The (112) face of orthorhombic LuGaO3 was studied in DFT (r2SCAN), where its ionization potential equals 6.6 eV.